Crystal  Space group  Case  Functional  Remark  Isotropic HFCC of magnesium-25 [MHz]  ²⁵Mg axial hyperfine parameter b (A∥ = a + 2b) [MHz]
periclase (MgO)  -  magnesium vacancy adjacent to an aluminum atom occupying a magnesium lattice site, charge +1, spin 1, about C2v symmetry, nucleus: Mg with 6 O at 2.05 to 2.14 Å, 2.14 Å from the atom with the most spin, mean of 4 alike  HSE06  the isotropic part lacks core polarization  1.07  -0.11
wurtzite AlN  P63mc  Mg on Al's site next to Zn on Al's site, charge -1, spin 1/2, about Cs symmetry, nucleus: Mg with 4 N at 2.00 to 2.07 Å, part of the defect, 2.05 Å from the atom with the most spin  r²SCAN on HSE06 geometries  the isotropic part lacks core polarization  3.53  -0.83
theta-Al2O3  -  magnesium atom occupying an aluminum lattice site adjacent to a magnesium atom occupying an aluminum lattice site, charge +1, spin 3/2, on the Al site with 4 O at a mean 1.77 Å and the Al site with 6 O at a mean 1.93 Å, about C1 symmetry, nucleus: Mg with 4 O at 1.85 to 1.93 Å, part of the defect, 1.91 Å from the atom with the most spin  DD-PBE0 on HSE06 geometries  the isotropic part lacks core polarization  3.31  -0.07
β-Si3N4  P6_3/m, hexagonal  magnesium atom occupying a silicon lattice site adjacent to a carbon atom occupying a silicon lattice site, charge -1, spin 1/2, about C1 symmetry, nucleus: Mg with 4 N at 1.94 to 2.02 Å, part of the defect, 3.24 Å from the atom with the most spin  r²SCAN on HSE06 geometries  the isotropic part lacks core polarization  1.22  -0.11
4H-SiC  P6_3mc, hexagonal  magnesium atom occupying a silicon lattice site adjacent to an arsenic atom occupying a silicon lattice site, 4H polytype, charge 0, spin 1/2, on the quasi-cubic site of Si and the quasi-cubic site of Si, about C1 symmetry, nucleus: Mg with 4 C at 2.06 to 2.17 Å, part of the defect, 2.17 Å from the atom with the most spin  PBEsol on HSE06 geometries  the isotropic part lacks core polarization  2.04  -2.69